We ran DFT-r2SCAN on the Ni-Ga-Al compound Ni2GaAl3 (space group P-4m2, no. 115) and found that its n(Ni 3d) per atom summed over filled states is 8.9, its centroid of the occupied Ni 3d PDOS (EF = 0) is -2.27 eV, its n(Ga 4s) per atom summed over filled states is 1.1, its centroid of the occupied Ga 4s PDOS (EF = 0) is -6.69 eV, its n(Ga 4p) per atom summed over filled states is 2.2 and its centroid of the occupied Ga 4p PDOS (EF = 0) is -3.48 eV.

We ran DFT-HSE06 on barium beryllium manganese chloride (BaBe2MnCl8) (space group R-3, no. 148) and found that its calculated direct gap Eg^dir is 6.01 eV.

We ran r2SCAN+rVV10 shifted to the HSE06 gap on C24H24N2O8 (space group P-1, no. 2) and found that its refractive index extrapolated to infinite wavelength is 1.80, its high-frequency dielectric constant is 3.25, its index of refraction at 589 nm is 1.88, its optical anisotropy Δn in the long-wavelength limit is 0.502, its refractive-index anisotropy at 589 nm is 0.624 and its Abbe's number is 12.

We ran DFT-r2SCAN on the Ba-Ni compound BaNi3 (space group P63/mmc, no. 194) and found that its average atomic basin volume of barium from Bader analysis is 27.6 Å^3 and its average atomic basin volume of nickel from Bader analysis is 16.4 Å^3.

When the Pd-Pt-Bi compound Pd2Pt5Bi (space group Pbam, no. 55) is calculated with DFT-r2SCAN, the real permittivity ε′ at 633 nm is -12 and the imaginary part of the dielectric function at 633 nm is 25.

When calcium iridium silicide (CaIr3Si7) (space group R-3c, no. 167) is calculated with DFT-r2SCAN, the shortest Ir–Si bond length is 2.44 Å and the shortest Ca–Ir bond length is 3.07 Å.

We ran DFT-r2SCAN on the 193Ir Mössbauer spectrum of hafnium iridium carbide (Hf3IrC) (space group Cmcm, no. 63) and found that its isomer shift at Ir nuclei with respect to a metallic Ir absorber is 2.03 mm/s.

When ruthenium copper antimonide (Ru6Cu3Sb8) (space group P-3m1, no. 164) is calculated with DFT-r2SCAN, the incompressibility K is 141 GPa.

We ran DFT-r2SCAN on Ca3F7 (space group C2/m) and found that its average atomic basin volume of calcium from Bader analysis is 11.4 Å^3 and its average atomic basin volume of fluorine from Bader analysis is 13.3 Å^3.

We ran r2SCAN+rVV10 on niobium tungsten selenide (Nb3WSe8) (space group Cm, no. 8) and found that its W-site Vzz is -17.7 ×10²¹ V/m² and its W quadrupolar asymmetry parameter ηQ is 0.31.

When InGaF6 (space group P-31c) is calculated with DFT-r2SCAN, the conduction-band effective mass is 0.50 m_e.

When the Sr-Cu-Au-Ga compound Sr2CuAu4Ga3 (space group P-4m2, no. 115) is calculated with DFT-r2SCAN, the N_4d(EF) of Sr in states/(eV·Sr atom) is 0.47, the N_3d(EF) of Cu in states/(eV·Cu atom) is 0.096, the N_5d(EF) of Au in states/(eV·Au atom) is 0.10, the N_4s(EF) of Ga in states/(eV·Ga atom) is 0.060 and the N_4p(EF) of Ga in states/(eV·Ga atom) is 0.71.

When the Fe-Ir compound Fe3Ir (space group P63/mmc, no. 194) is calculated with DFT-r2SCAN, the magnetization M is 0.0 μB/atom.

When the Y-Pd-Al compound YPdAl3 (space group P21/m, no. 11) is calculated with DFT-r2SCAN, the average Y Bader charge is 1.53 e, the average Pd Bader charge is -3.41 e and the average Al Bader charge is 0.63 e.

We ran DFT-r2SCAN on lanthanum rhodium palladium arsenide (La2Rh3PdAs4) (space group P-4m2, no. 115) and found that its B0 is 134 GPa.

When Rb2LiCoF6 (space group Immm) is calculated with r2SCAN+U, the shortest Co–F bond length is 1.92 Å, the shortest Li–F bond length is 2.11 Å and the shortest Rb–F bond length is 2.88 Å.

We ran DFT-r2SCAN on lithium dysprosium erbium sulfide (Li2DyErS4) (space group P2/m, no. 10) (remark: 4f levels left out) and found that its hull distance is 0.0 meV per atom and its crystallographic density Dx is 4.87 g/cm3.

We ran r2SCAN+rVV10 shifted to the HSE06 gap on silver lead mercury bromide (Ag2PbHgBr6) (space group R3, no. 146) and found that its refractive index extrapolated to infinite wavelength is 2.24, its high-frequency dielectric constant is 5.01, its index of refraction at 589 nm is 2.40, its optical anisotropy Δn in the long-wavelength limit is 0.021, its refractive-index anisotropy at 589 nm is 0.032 and its direct-transition absorption onset at α = 1 × 10⁴ cm⁻¹ is 2.68 eV.

We ran DFT-r2SCAN on the Zr-Co-Pt compound Zr8Co2Pt (space group C2/m, no. 12) and found that its electronic density of states N(EF) with SO coupling is 0.80 per eV per atom and its E_coh (SOC) is 5.63 eV/atom.

When Ca2Ir2ZnAl (space group Ibam) is calculated with DFT-r2SCAN, the electronic density of states N(EF) with SO coupling is 0.28 per eV per atom and the E_coh (SOC) is 4.20 eV/atom.

When C12H7Br2N (space group P21) is calculated with r2SCAN+rVV10, the energy separation between the two highest valence bands is 0.00 eV.

We ran DFT-r2SCAN on lanthanum iron arsenide (LaFe5As3) (space group Cmcm, no. 63) and found that its calculated energy gap is 0.0 eV.

When cesium thulium bismuth selenide (Cs3Tm2BiSe6) (space group C2/m, no. 12) is calculated with r2SCAN+rVV10, the Bi-site Vzz is -7.26 ×10²¹ V/m², the Bi quadrupolar asymmetry parameter ηQ is 0.07, the size of the Bi NMR quadrupolar coupling CQ is 74.1 MHz and the highest ν_NQR(Bi) is 12.3 MHz.

We ran r2SCAN+rVV10 on TlScGeSe3 (space group P21/m, no. 11) and found that its n(Ge 4p) per atom summed over filled states is 2.2, its n(Se 4p) per atom summed over filled states is 4.6 and its DOS-weighted average of E − E_VBM over occupied Se 4p states is -2.86 eV.

We ran DFT-r2SCAN on the Ni-Ag-Zn compound NiAg2Zn3 (space group Cmmm, no. 65) and found that its volume-normalized absorption cross section of a small nanosphere in water (400–700 nm) is 23 μm²/μm³ and its volume-normalized absorption cross section of a small nanosphere in water (700–1350 nm) is 3.0 μm²/μm³.

We ran r2SCAN+U on gadolinium ytterbium vanadium oxide (GdYb2VO6) (space group C2/m, no. 12) and found that its Gd-site Vzz is -16.6 ×10²¹ V/m², its Gd quadrupolar asymmetry parameter ηQ is 0.93, its size of the Gd NMR quadrupolar coupling CQ is 508 MHz, its highest ν_NQR(Gd) is 288 MHz, its V-site Vzz is 9.15 ×10²¹ V/m² and its V quadrupolar asymmetry parameter ηQ is 0.09.

When LiCaTlPb (space group F-43m) is calculated with DFT-HSE06, the calculated band gap with SOC is 0.00 eV.

We ran r2SCAN shifted to the HSE06 gap on cesium lithium gold fluoride (Cs2LiAu3F12) (space group R-3, no. 148) and found that its no(589 nm) is 1.61 and its n (E ∥ c, λ = 589 nm) is 1.71.

When the Y-In compound YIn8 (space group I4/mmm, no. 139) is calculated with DFT-r2SCAN, the spectral width of the hyperbolic regime is 0.00 eV and the average interband ε₂ between 800 and 2500 nm is 103.

We ran r2SCAN+U on rubidium magnesium manganese oxide (RbMg4Mn6O15) (space group Im-3m, no. 229) and found that its volume-normalized absorption cross section of a small nanosphere in water (400–700 nm) is 5.4 μm²/μm³ and its volume-normalized absorption cross section of a small nanosphere in water (700–1350 nm) is 19 μm²/μm³.

When the Nb-Pd-Zn compound NbPdZn (space group Cmcm, no. 63) is calculated with DFT-r2SCAN, the D(EF) is 0.45 per eV per atom.

We ran DFT-HSE06 on strontium cobalt oxide (Sr2Co2O5) (space group P1, no. 1) and found that its calculated energy gap is 1.7 eV.